Calculated properties

vdW-DF-cx gives the (100) surface plane of MoAl (#129) (9.6 Å film) (remark: doubtful: it includes the strain energy of another functional's geometry) a surface energy of 2.88 J m-2.
r2SCAN meta-GGA predicts that the v_Te[0] defect (6-fold site) in Ca₆LaTe₈ (#139) (30-atom cell) has an average outward relaxation of the first-neighbor shell around the defect of 0.186 Å and a largest displacement of a host atom of 0.202 Å.
GGA-PBEsol predicts that the (001) surface plane of NaCuF₃ (#62) (10.7 Å film) (remark: doubtful) has an E_vac − E_F of 6.09 eV.
GGA-PBEsol gives the Ge_P defect in Ga₃Al₃N₄P₂ (#115) (1 in 8) an energy of substitution of 1.33 eV.